Computed values

| Crystal | Symmetry | Method | r2SCAN resistivity of a square wire of width 8 nm at 300 K [uOhm cm] |
|---|---|---|---|
| ThSe | P4/nmm | DFT (r2SCAN) | 35.5 |